Simulation summary

Within HSE06+D3(BJ)//r²SCAN+rVV10, Pd_6/β-Si3N4(10-10), NH2 density 4.5 nm⁻², NH density 4.5 nm⁻² (no chemical reaction with the support) (remark: the same calculation in r2SCAN+rVV10 missed its lab check; an atom lies within the surface; a lower flat form between the capping groups may have been missed; the program warned about an electronic state; the flat form isn't level) is found to have an energy of the heaped or upright form less the flat-lying form of -1.16 eV.